Calculated properties

Within binary-encounter-Bethe (BEB) theory on G0W0 levels//ωB97X-D3(BJ), gaseous HfH(NMe2)2 (name: bis(dimethylamido)hydridohafnium) (remark: not checked against measurements) is found to have a peak total electron-impact ionisation cross-section of 23.6 Å² and an electron energy at the peak of the ionisation cross section of 68 eV.
gaseous SrI (name: strontium monoiodide) was studied in binary-encounter-Bethe (BEB) theory on G0W0 levels//ωB97X-D3(BJ) (remark: this method missed its lab check), where its peak total electron-impact ionisation cross-section equals 12.3 Å².
gaseous AlMe(vinyl) (name: methyl(vinyl)aluminium) was studied in binary-encounter-Bethe (BEB) theory on Hartree-Fock orbitals with an ωB97M-V threshold (remark: this method missed its lab check), where its peak total electron-impact ionisation cross-section equals 11.6 Å².
gaseous BHEt2 (name: diethylborane) was studied in binary-encounter-Bethe (BEB) theory on G0W0 levels//ωB97X-D3(BJ) (remark: this method missed its lab check), where its peak total electron-impact ionisation cross-section equals 14.7 Å².
Within binary-encounter-Bethe (BEB) theory on G0W0 levels//ωB97X-D3(BJ), gaseous PbOF2 (name: difluorooxolead) (remark: this method missed its lab check; too low, as an outer core shell is left out) is found to have a peak total electron-impact ionisation cross-section of 7.49 Å².
Within binary-encounter-Bethe (BEB) theory on Hartree-Fock orbitals with an ωB97M-V threshold, gaseous AlHMe2 (name: hydridodimethylaluminium (DMAH)) (remark: this method missed its lab check) is found to have a peak total electron-impact ionisation cross-section of 9.65 Å².
gaseous GeBr (name: bromogermylidyne radical) was studied in binary-encounter-Bethe (BEB) theory on Hartree-Fock orbitals with an ωB97M-V threshold (remark: this method missed its lab check), where its peak total electron-impact ionisation cross-section equals 8.32 Å².
gaseous AsS2 (name: arsenic disulfide) was studied in binary-encounter-Bethe (BEB) theory on Hartree-Fock orbitals with an ωB97M-V threshold (remark: this method missed its lab check; its ionization threshold is unsure), where its peak total electron-impact ionisation cross-section equals 10.9 Å².
Within binary-encounter-Bethe (BEB) theory on Hartree-Fock orbitals with an ωB97M-V threshold, gaseous In(OiPr) (name: isopropoxoindium) (remark: this method missed its lab check) is found to have a peak total electron-impact ionisation cross-section of 13.7 Å².
gaseous InHEt (name: ethylhydridoindium) was studied in binary-encounter-Bethe (BEB) theory on G0W0 levels//ωB97X-D3(BJ) (remark: this method missed its lab check), where its peak total electron-impact ionisation cross-section equals 11.5 Å².
Within binary-encounter-Bethe (BEB) theory on G0W0 levels//ωB97X-D3(BJ), gaseous SeH(NHMe) (name: hydrido(methylamido)selenium) (remark: this method missed its lab check) is found to have a peak total electron-impact ionisation cross-section of 10.4 Å².
Within binary-encounter-Bethe (BEB) theory on G0W0 levels//ωB97X-D3(BJ), gaseous AlH(NiPr2) (name: (diisopropylamido)hydridoaluminium) (remark: this method missed its lab check) is found to have a peak total electron-impact ionisation cross-section of 24.1 Å².
Within binary-encounter-Bethe (BEB) theory on G0W0 levels//ωB97X-D3(BJ), gaseous W(OMe)4 (name: tetramethoxotungsten) (remark: not checked against measurements) is found to have a peak total electron-impact ionisation cross-section of 26.0 Å² and an electron energy at the peak of the ionisation cross section of 78 eV.
gaseous Ir(MeCp)2 (name: bis(methylcyclopentadienyl)iridium) was studied in binary-encounter-Bethe (BEB) theory on G0W0 levels//ωB97X-D3(BJ) (remark: not checked against measurements), where its peak total electron-impact ionisation cross-section equals 40.5 Å² and its electron energy at the peak of the ionisation cross section equals 68 eV.
gaseous BEtCl (name: chloro(ethyl)boron) was studied in binary-encounter-Bethe (BEB) theory on G0W0 levels//ωB97X-D3(BJ) (remark: this method missed its lab check), where its peak total electron-impact ionisation cross-section equals 11.4 Å².
gaseous Te(OH)(OiPr) (name: hydroxo(isopropoxo)tellurium) was studied in binary-encounter-Bethe (BEB) theory on Hartree-Fock orbitals with an ωB97M-V threshold (remark: this method missed its lab check), where its peak total electron-impact ionisation cross-section equals 15.5 Å².
Within binary-encounter-Bethe (BEB) theory on Hartree-Fock orbitals with an ωB97M-V threshold, gaseous SbEtCl2 (name: dichloro(ethyl)antimony) (remark: this method missed its lab check) is found to have a peak total electron-impact ionisation cross-section of 15.7 Å².
gaseous O2CH (name: the neutral radical of the formato ligand) was studied in binary-encounter-Bethe (BEB) theory on G0W0 levels//ωB97X-D3(BJ) (remark: this method missed its lab check), where its peak total electron-impact ionisation cross-section equals 4.92 Å².
gaseous C2HCl3 (name: trichloroethylene) was studied in binary-encounter-Bethe (BEB) theory on G0W0 levels//ωB97X-D3(BJ) (remark: this method missed its lab check), where its peak total electron-impact ionisation cross-section equals 14.1 Å².
gaseous GeMe2Cl2 (name: dichlorodimethylgermane) was studied in binary-encounter-Bethe (BEB) theory on Hartree-Fock orbitals with an ωB97M-V threshold (remark: this method missed its lab check), where its peak total electron-impact ionisation cross-section equals 14.8 Å².
Within binary-encounter-Bethe (BEB) theory on G0W0 levels//ωB97X-D3(BJ), gaseous Ti(O)H2 (name: dihydridooxotitanium) (remark: not checked against measurements) is found to have a peak total electron-impact ionisation cross-section of 6.47 Å² and an electron energy at the peak of the ionisation cross section of 78 eV.
gaseous HfCp2(OH)2 (name: bis(cyclopentadienyl)dihydroxohafnium) was studied in binary-encounter-Bethe (BEB) theory on G0W0 levels//ωB97X-D3(BJ) (remark: not checked against measurements), where its peak total electron-impact ionisation cross-section equals 32.8 Å² and its electron energy at the peak of the ionisation cross section equals 74 eV.
gaseous Co(NH2) (name: amidocobalt) was studied in binary-encounter-Bethe (BEB) theory on G0W0 levels//ωB97X-D3(BJ) (remark: not checked against measurements; spin-contaminated), where its peak total electron-impact ionisation cross-section equals 7.79 Å² and its electron energy at the peak of the ionisation cross section equals 90 eV.
Within binary-encounter-Bethe (BEB) theory on Hartree-Fock orbitals with an ωB97M-V threshold, gaseous SiH2(NMe3) (name: dihydrido(trimethylamine)silicon) (remark: this method missed its lab check) is found to have a peak total electron-impact ionisation cross-section of 15.1 Å².